Sn6Ru4Sm [I-42m, No. 121] was studied in r2SCAN, where its bulk modulus equals 130 GPa.
Within r2SCAN, PuScBaO6 [P-31c, No. 163] is found to have a bulk modulus of 81 GPa.
strontium hexaluminate (SrAl12O19) [P6_3mc, No. 186] was studied in r2SCAN, where its bulk modulus equals 206 GPa.
ScAgBaSe2S [Cmcm, No. 63] was studied in r2SCAN, where its bulk modulus equals 54 GPa.
In3Pd4 [R-3, No. 148] was studied in r2SCAN, where its bulk modulus equals 126 GPa.
AlZnLa2 [Pmm2, No. 25] was studied in r2SCAN, where its bulk modulus equals 42 GPa.
Within r2SCAN, Sc3Zr2 [C2/m] is found to have a bulk modulus of 67 GPa.
Within r2SCAN, Os2Ho [P6_3/mmc, No. 194] is found to have a bulk modulus of 231 GPa.